Simulation summary

When a Sb atom occupying a Hf lattice site in HfZrO4 in Pc, No. 7 (spin magnetic moments of 1 and 0 μB in charge states -2 and -3, respectively, metastable in charge state -3) is calculated with DD-r2SCAN (remark: one charge is never the lowest (negative U); the same atoms are lower as another defect; the host also self-traps holes; such values missed their lab check), the PL FWHM (0 K, hole capture, initial charge -3) is 0.44 eV.
We ran DFT (r2SCAN) on an O atom (bonded to 3 Ga at 1.85 to 1.92 Å) in amorphous Ga2O3 (defect-free, quenched sample 8) (remark: such values missed their lab check; a learned potential made the glass) and found that its ¹⁷O quadrupolar coupling constant C_Q is 4.60 MHz and its electric field gradient asymmetry parameter is 0.30.
When the ligand transfer F* + SiF3Cl → Cl* + SiF4, which hands Cl to a top Zn atom (originally bonded to 4 F and 1 O) on fluorinated w-ZnO(10-10) (11.9 F/nm²) (1.34 nm² supercell) is calculated with r2SCAN+rVV10 (remark: this method missed its lab check on barriers; a higher saddle may lie on the way; other bonds change too; the product has a lower form; the saddle covers only a later part of the step; the saddle may be that of another motion; the surface is metastable, as it has a lower form), the overall activation barrier including product desorption (maximum energy increase from any state to a subsequent one) is 1.08 eV.
We ran r2SCAN + T-matrix on Al in an interstitial position in zinc-blende BP (charge state +2, 1 unpaired electron) (remark: not checked against measurements; leaves out scattering by the defect's spin or reorientation; the force constants are rough; sensitive to a small gap between the defect's levels) and found that its f_res,min from the phonon scattering phase shifts, sharp or broad resonance is 9.1 THz.
We ran r2SCAN+rVV10 on a restructured bare (001) surface of monoclinic ZrO2 following uptake of 11.2 HBr per nm² (1.07 nm² supercell) (remark: a rebuilt layer, which a real surface needn't reach) and found that its total number of ruptured back bonds in the cell is 10.
We ran optB88-vdW//rev-vdW-DF2 on adsorbed HBr splitting into Br* and H* on the Mo/Si-terminated (110) facet of tetragonal MoSi2 (remark: not checked against measurements) and found that its energy of reaction with all species adsorbed separately is -1.30 eV.
When a C atom (bonded to 2 F and C, and to Ta of the surface; C-F 1.38 to 1.42 Å, C-C 1.53 Å, C-surface Ta 2.27 Å) of intact adsorbed hexafluorobutadiene on distorted cubic TaN(100) without adsorbates (at a coverage of 0.65/nm²) is calculated with RPBE ΔSCF on r2SCAN+rVV10 geometries (remark: not checked against measurements; the thin slab distorts; the surface is metastable, as it has a lower form; the slab is probably too thin, so it may be 0.4 eV off; at best metastable, as a reacted form is lower), the C 1s binding energy shift with respect to C bound to 2 F and another C in gaseous C4F6 (adsorbate-free surface's work function added) is -4.47 eV.
We ran r2SCAN with HSE06 band edges on B on As's site in Ga7AlAs8 in F-43m (an ordered alloy, on the 16e site with 4 Ga neighbours at a mean 2.46 Å, with the pure elements as reservoirs) (remark: not checked against measurements) and found that its formation energy for EF in the middle of the band gap is 2.36 eV and its lowest-formation-energy charge state at midgap is -2 e.
When the gas-phase ligand exchange CuCl + Si(CH3)3(N(CH3)2) → Cu(N(CH3)2) + SiCl(CH3)3 is calculated with ωB97X-D3(BJ), the length of the reacting Cu–Cl bond in the first reactant is 2.08 Å, the Cu-Cl Mayer BO (reacting bond, reactant 1) is 0.94, the q_Hirshfeld(Cu) in the first reactant is 0.42 e, the r(Si-N) for the reacting bond of reactant 2 is 1.74 Å, the Si-N Mayer BO (reacting bond, reactant 2) is 1.07 and the Hirshfeld charge of the silicon atom in the second reactant is 0.41 e.
When the reaction Ge-O + CH3OH → Ge-OCH3 + H-O of one molecule with one Ge-O bond in GeO2 in the amorphous state (3 typical bonds, averaged) is calculated with rev-vdW-DF2 on r2SCAN+rVV10 geometries (remark: barely checked against measurements; a learned potential made the glass; probably about 0.2 eV too low, to judge by coupled cluster on molecules; at some sites the attacked bond doesn't fully break; at some sites a higher saddle may lie on the way; at some sites it includes the molecule's move from another atom, where it may react more easily), the barrier height from the molecule's lowest-energy configuration adjacent to the bond is 1.21 eV.
We ran hybrid DFT (HSE06) on unsaturated Si bond on an Si atom bonded to one Ge, one O and one Si near the interface of HfO2/SiO2 on Si0.5Ge0.5(001) with the in-plane lattice constant of Si (0.4 Å into the Si0.5Ge0.5 from interface 4, the lower (001) face of Si0.5Ge0.5 against SiO2, total charge 0, reaction: Si• + H2O → Si-OH + H) (remark: one path at one site in one model; the molecule starts bonded to another atom; the released atom ends up bonded, not free; not checked against measurements) and found that its forward activation energy is 1.44 eV and its reaction energy ΔEr (EFS − EIS) is -0.16 eV.
We ran r2SCAN ΔSCF on r2SCAN+rVV10 geometries on an N atom (in C9H17N2Zr; bonded to 2 C and Zr, and to Mo of the surface) of reacted ZrCp(NMe2)3 (split into C9H17N2Zr (on Mo and O) and C2H6N (on Mo)) on Mo(110) surface with a 1/2 ML (2×1) oxygen overlayer in threefold sites (at a coverage of 0.89/nm²) (remark: not checked against measurements; other products may be lower) and found that its core-level N 1s binding-energy shift (relative to N bonded to 2 C and Zr in gaseous ZrCp(NMe2)3, a mean over 3 such atoms, after adding the adsorbate-free surface's work function) is 0.52 eV, its initial-state part of the N 1s shift (relative to N bonded to 2 C and Zr in gaseous ZrCp(NMe2)3, a mean over 3 such atoms, after adding the adsorbate-free surface's work function) is 2.60 eV and its final-state (screening) part of the N 1s shift (relative to N bonded to 2 C and Zr in gaseous ZrCp(NMe2)3, a mean over 3 such atoms, after adding the adsorbate-free surface's work function) is -2.08 eV.
We ran r2SCAN+rVV10 on a shorted capacitor of polar (Pca21) Hf0.5Zr0.5O2 (001) between W(110) electrodes (8 cation planes thick, ordered alloy, bcc W strained to fit the film, abrupt single-domain model, polarization counted from cubic fluorite, with 1/6 O removed for each outermost cation at its top interface, polarized away from the top interface) (remark: not checked against measurements) and found that its electric field in the film perpendicular to the interfaces (positive in the polarisation direction) is 3.1 MV/cm.
We ran r2SCAN+rVV10 on one adsorbed Si atom on an Ir(100) substrate and found that its nearest Ir neighbor distance at the minimum-energy binding site is 2.38 Å, its elevation above the unadsorbed surface's outermost atom at the energetically lowest site is 1.41 Å, its Bader partial charge at the energetically preferred site is 1.04 e and its absolute value of the Hirshfeld-projected spin moment on the adatom, most stable site is 0.00 Bohr magnetons.
We ran r2SCAN+rVV10//rev-vdW-DF2 on adsorbed Hf(NH3)Cl on Hf/N-terminated HfN(100) (remark: the same calculation in rev-vdW-DF2 missed its lab check) and found that its E_form using solid Hf and HCl, NH3 and H2 gases as references is -2.33 eV.
We ran HSE06 on r2SCAN geometries on hexagonal GaN (P63mc) with Hf substituting for 6.25% of the Ga atoms (2.7×10²¹ cm⁻³) (periodic charge-neutral doping, pristine r2SCAN lattice constants, SOC not included) (remark: this method missed its lab check) and found that its electron optical mass parallel to c for the rigid-band host at equal carrier concentration is 0.567 m_0 and its optical mass tensor component normal to c for undoped host bands rigidly filled to the same electron density is 0.639 m_0.
When the ligand transfer F* + SiHCl(CH3)2 → Cl* + SiHF(CH3)2, which hands Cl to a top Sn atom (originally bonded to 5 O and 1 F) on fluorinated rutile SnO2(110), with 9.3 F per nm² (1.29 nm² cell) is calculated with r2SCAN+rVV10 (remark: sensitive to the slab's thickness), the qTS(Sn) of the reacting atom (Bader) is 2.57 e, the qTS(F) of the reacting atom (Bader) is -0.83 e, the qTS(Si) of the reacting atom (Bader) is 2.93 e and the qTS(Cl) of the reacting atom (Bader) is -0.61 e.
When an O atom (bonded to 3 In; 3.84 Å from the defect) at interstitial H (charge -1; as H on metal; nearest metals Zn at 1.7 Å, In at 1.9 Å, In at 2.7 Å, In at 3.1 Å and In at 3.2 Å) in a-InZnO (In:Zn = 2:1) is calculated with DFT (r2SCAN) (remark: not checked against measurements; a learned potential made the glass; usually not the lowest form at this charge; without the cell's charged background, about 0.2 eV higher per unit of positive charge; with the core hole its sign may differ), the initial-state O 1s core-level shift (CLS) from the mean O binding energy in the defect-free film is -0.08 eV and the initial-state contribution to the O 1s binding energy shift, referenced to the same atom with no defect present is 0.19 eV.
When an H atom (of a hydroxyl; nearest O at 0.967 and 2.25 Å; its O has Ga at 1.89 Å (which has 4 O), Ga at 2.10 Å (6 O)) at interstitial H (charge -1; as a hydroxyl; nearest metals Ga at 2.4 Å, Ga at 2.5 Å, Ga at 2.8 Å, Ga at 3.0 Å and Ga at 3.2 Å) in a-GaZnO (Ga:Zn = 5:1) is calculated with HSE06 on r2SCAN geometries (remark: such values missed their lab check, which had only other elements; a learned potential made the glass; metals trap two of the electrons; includes a lasting rearrangement of the glass), the electric quadrupole coupling constant C_Q of the ²H nucleus is 0.296 MHz and the electric field gradient asymmetry parameter is 0.08.
We ran DFT (r2SCAN) on Li substituting for Re at the I2 intrinsic stacking fault on (0001) in Re in P63/mmc, No. 194 and found that its Bader charge of Li at the site nearest the fault plane is 0.83 e, its dNN(Li), site closest to fault plane is 2.734 Å, its QTAIM charge of Li at a site remote from the fault is 0.82 e, its distance between Li and its closest neighboring atom, far from the fault is 2.722 Å and its relaxation volume far from the fault is -2.1 Å^3.
We ran DFT (r2SCAN) on the complex formed by a substitutional Te dopant and a substitutional As dopant in Si-I (overall spin moment 1 μB when the defect charge is +2, 0 μB when it is +1) (remark: it has rearranged away from the named sites; the pair isn't bound at some charges; one vibration describes it poorly; one charge would lose its carrier to a band; such barriers missed their lab check, and real ones can be far lower) and found that its classical activation energy for hole capture at charge +1, from the CC diagram is 0.15 eV.
We ran DFT (r2SCAN) on antipolar orthorhombic (Pbca) ZrO2 with Sc on 12.5% of the cation sites and compensating vacancies on 3.12% of the O sites (clamped to the polar phase's (001) plane at 0% biaxial strain, in its own lowest orientation, one quasi-random Zr28Sc4O62 cell) (remark: not checked against measurements) and found that its relative energy with respect to the ferroelectric Pca2_1 film is 0.5 meV per formula unit.
We ran HSE06-D3(BJ)//r2SCAN+rVV10 on the reaction O-H* + Pd(acac)2 → O-Pd(acac)* + Hacac (first ligand exchange) on α-cristobalite SiO2(101) with 4.9 single silanols per nm² (1.63 nm² cell) (remark: not checked against measurements) and found that its pre-reaction adsorption energy (negative = energetically favorable) is -1.65 eV, its ΔE_rxn (separated reactants → separated products) is 0.94 eV, its reaction energy from separated reactants to separated products at the most favorable site found is 0.15 eV, its energy of reaction with all products still adsorbed, relative to the isolated reactants is -0.90 eV and its desorption energy of the gas-phase product is 1.84 eV.
We ran TASK on V_N defect in the interface region of Si3N4 on Si(111) (1.2 Å from interface 1 in a-Si3N4, coordinated by 3 Si) (remark: one site in one model; one charge is only metastable; the defect moves or rebonds away from this site; the same calculation in HSE06 missed its lab check) and found that its ε(+1/0) − E_VBM, Si is 1.41 eV.
When interstitial H in amorphous In-W-O with an In/W atomic ratio of 5/1 (averaged across sites) is calculated with hybrid DFT (HSE06) (remark: a learned potential made the glass; not checked against measurements; leaves out levels buried in the valence band, so may be too shallow), the occupied defect-level position referred to E_CBM (Kohn-Sham), q = -1, as a hydroxyl beside two trapped electrons is -1.39 eV.
When the gas-phase formation of SiBr3CH2CH3 and Al(C2H5)2Br from SiBr4 and Al(C2H5)3 via ligand exchange is calculated with r2SCAN-D4//ωB97X-D3(BJ) (remark: not checked against measurements), the ΔH‡(298 K) relative to separated reactants on the singlet surface is 71.6 kJ/mol.
We ran r2SCAN+rVV10 on rev-vdW-DF2 geometries on an ordered monolayer of the alkyne C6H10 (R-C≡CH → RCC* + ½ H2, R = butyl) on bare RuAl(110) surface (5.32 molecules/nm², 2 per cell) (remark: not checked against measurements; r2SCAN+rVV10's magnetism here may be an artefact) and found that its average reaction energy per adsorbate (uncoated surface and gas as reference, negative = favourable) is -2.53 eV and its bare-surface work function Φ0 is 4.81 eV.
When a vanadium atom occupying a Si lattice site in zinc-blende SiC (3C, Q = 0, total spin 1/2, approximately D2d site symmetry) is calculated with hybrid DFT (HSE06), the total spin population on the C atoms is -0.07 electrons, the total spin population on the Si atoms is 0.06 electrons and the total spin population on the V atoms is 1.01 electrons.
We ran harmonic transition-state theory on RPBE//rev-vdW-DF2 on the reaction AlH3(N(CH3)3)* → AlH3* + N(CH3)3* on Al-terminated Al3Ta(110) precovered with 7.2 Cl per nm² (supercell area of 1.4 nm²) (remark: the surface itself rearranges; an adsorbed state may be short-lived; the layer has a lower arrangement that the search missed; may include a further rebuilding of the surface; may be too fast, as any rise to the separated fragments isn't counted; further bonds break past the saddle) and found that its decadic logarithm of the forward rate coefficient in s⁻¹ at 200 °C is 6.0, its decadic logarithm of the forward rate coefficient in s⁻¹ at 300 °C is 7.4 and its decadic logarithm of the forward rate coefficient in s⁻¹ at 400 °C is 8.4.
When oxidation of the Ge-H bond of Ge(SiH3)3-H (SiGe cluster model) by H2O2(aq) with NH3(aq) (1 mol dm⁻³ preassociated etchant, 3 further water molecules treated explicitly, oxidation in one elementary step) is calculated with LC-ωPBE-D3(BJ)/SMD//B3LYP-D4 (remark: this method missed its lab check; B3LYP-D4 and ωB97M-V disagree, so the saddle may be misplaced; ωB97M-V's barriers for Ge and SiGe are far above those from measured etch rates), the Gibbs free energy barrier at 25 °C (largest rise from the reactants or any preceding minimum) is 171.8 kJ/mol and the log10 of the per-bond transition state theory rate in s⁻¹ at 25 °C with 1 M preformed etchant complex is -17.3.
When substitutional Fe on the In site at the (111) intrinsic stacking fault in InAs in F-43m, No. 216 (charge state 0) is calculated with r2SCAN (VASP), the Bader charge of Fe at the site nearest the fault plane is 0.8 e, the minimum Fe–As separation for the site nearest the fault plane is 2.456 Å, the distance of the Fe atom from its nominal position when occupying the site nearest the fault plane is 0.01 Å, the QTAIM charge of Fe at a site remote from the fault is 0.8 e, the shortest Fe–As bond length far from the fault is 2.458 Å and the off-site shift Δr(Fe) at a site remote from the fault is 0.01 Å.
When interfacial diffusion of Cu along the Ti-terminated Ir(111)–TiN(111) coincidence boundary (16:13 lattice match, 13.9° rotation, strains of 0.8% and 0.8% in TiN) is calculated with DFT (r2SCAN) (remark: this method missed its lab check; an idealized interface; metastable, as the host can rebuild around the defect), the diffusion barrier of the Cu_IrV_Ir pair along [-101] is 2.52 eV and the diffusion barrier of the Cu_IrV_Ir pair along [1-21] is 2.52 eV.